Simulation summary

Hf$_{4}$BiN$_{2}$ (hafnium bismuth nitride) [R$\bar{3}$m, #166] by HSE06+D3 -> density ρ 13.95 g/cm3, signed distance to the hull of all other phases (positive above) 186 meV atom⁻¹
NbNF [I4$_{1}$md, #109] by r²SCAN -> density ρ 4.78 g/cm3, signed distance to the hull of all other phases (positive above) 406 meV atom⁻¹, E$_{coh}$ 5.72 eV/atom
Sc$_{2}$ThO$_{4}$ (scandium thorium oxide) [Cmcm, #63] by r²SCAN -> density ρ 7.25 g/cm3, E$_{coh}$ 7.04 eV/atom, density of states at the Fermi energy 0.464 per eV per atom
zinc-blende boron phosphide by r²SCAN -> density ρ 2.97 g/cm3, signed distance to the hull of all other phases (positive above) -294 meV atom⁻¹, E$_{coh}$ 5.27 eV/atom; vs measured: density 2.97 g/cm³ (sphalerite, theoretical (X-ray) density), cohesive energy 5.04 eV per atom (heats of formation)
InGeAsS [P6$_{3}$mc, #186] by r2SCAN+rVV10 -> density ρ 4.86 g/cm3, E$_{coh}$ 3.56 eV/atom
Li2VO3 [C2/c] by r2SCAN+U -> density ρ 3.12 g/cm3, signed distance to the hull of all other phases (positive above) 12 meV atom⁻¹
In$_{5}$SnO$_{12}$H$_{6}$ [P1, #1] by r²SCAN -> density ρ 6.06 g/cm3, signed distance to the hull of all other phases (positive above) 39 meV atom⁻¹, E$_{coh}$ 4.16 eV/atom, density of states at the Fermi energy 0.04 per eV per atom
SiTeS [P3$_{2}$21, #154] by r²SCAN -> density ρ 2.42 g/cm3, signed distance to the hull of all other phases (positive above) 48 meV atom⁻¹, E$_{coh}$ 3.67 eV/atom
Mo$_{3}$C$_{2}$ (molybdenum carbide) [R$\bar{3}$c, #167] by r²SCAN -> density ρ 8.86 g/cm3, signed distance to the hull of all other phases (positive above) 75 meV atom⁻¹, E$_{coh}$ 6.49 eV/atom, density of states at the Fermi energy 0.75 per eV per atom
In$_{3}$O$_{2}$ (indium oxide) [P$\bar{3}$m1, #164] by GGA-PBEsol -> density ρ 6.95 g/cm3, signed distance to the hull of all other phases (positive above) 55 meV atom⁻¹, density of states at the Fermi energy 0.18 per eV per atom
BeS (beryllium sulfide) [P4$_{2}$/mnm, #136] by r2SCAN+rVV10 -> density ρ 2.27 g/cm3, signed distance to the hull of all other phases (positive above) 64 meV atom⁻¹, E$_{coh}$ 4.65 eV/atom; vs measured: BeS (F-43m): cohesive energy 200 kcal/mol (four-coordinate structure); BeS (ZnS type, F-43m): density 2.36 g/cm³
VSiF$_{8}$ [Pmna, #53] by r2SCAN+U+rVV10 -> density ρ 3.35 g/cm3, signed distance to the hull of all other phases (positive above) 87 meV atom⁻¹
W-Rh compound WRh$_{2}$ [Cmcm, #63] by r²SCAN -> density ρ 15.11 g/cm3, signed distance to the hull of all other phases (positive above) 49 meV atom⁻¹, E$_{coh}$ 6.50 eV/atom, density of states at the Fermi energy 0.76 per eV per atom
Ba$_{3}$Mo$_{2}$O$_{8}$ (barium molybdenum oxide) [C2/c, #15] by r2SCAN+U -> density ρ 5.50 g/cm3
Ba4Ga2Bi3P3 [Ama2] by r2SCAN+rVV10 -> density ρ 6.15 g/cm3, signed distance to the hull of all other phases (positive above) 100 meV atom⁻¹, E$_{coh}$ 3.63 eV/atom, density of states at the Fermi energy 0.17 per eV per atom
Al$_{2}$MnSb$_{2}$Te [P3m1, #156] by r2SCAN+rVV10 -> density ρ 4.47 g/cm3, signed distance to the hull of all other phases (positive above) 40 meV atom⁻¹, E$_{coh}$ 3.48 eV/atom